DFT results

Crystal  Space group  System  Functional  Result
Re<sub>3</sub>Ta<sub>4</sub>  I4/mmm, #139  -  PET-OMat-S (machine-learned potential)  elastic modulus C<sub>44</sub> 130.0 GPa; Poisson's ratio ν<sub>H</sub> in the Hill approximation 0.284; v<sub>L</sub> (polycrystal) 4.911 km s⁻¹; speed of sound (shear waves, polycrystal) 2.698 km s⁻¹; Debye temperature from elastic constants 350.3 K
CeNiSi  P6<sub>3</sub>/mmc, #194  -  r²SCAN  formation energy per atom -0.75 eV/atom
CI<sub>2</sub>Sc<sub>2</sub>  R-3m, #166  started as R-3m  LDA  volume per atom 21.8 Å3/atom
Mo<sub>2</sub>Se<sub>6</sub>W  P-6m2, #187  +3% biaxial strain in the (0001) plane  HSE06+D3  volume per atom 21.8 Å3/atom